Computed values

Task: estimate the MS-PBEl result for CsRbKIrBr$_6$ (space group F$\bar{4}$3m, No. 216) (remark: doubtful: the cell and its end members may not have kept one structure).
Answer: Cs$_2$KIrBr$_6$–Rb$_2$KIrBr$_6$ mixing energy (Fm$\bar{3}$m endmembers as reference) 0.473 meV per atom